Simulation summary

At the DD-PBE0 on HSE06 geometries level, Mg substituting for B (Mg_B) in h-BN [P63/mmc] (at the measured lattice, charge +1, spin 1, about C3v symmetry, nucleus: B with 3 N at 1.44 to 1.45 Å, 3.43 Å from the atom with the most spin, mean of 3 alike) shows a ¹¹B isotropic HFCC of 0.02 MHz, an axial part b of the boron-11 hyperfine tensor (where A∥ = a + 2b) of 0.31 MHz, a ¹¹B quadrupolar coupling constant CQ of 3.74 MHz and an integrated spin magnetization in the atom's Voronoi volume of 0.000 electrons.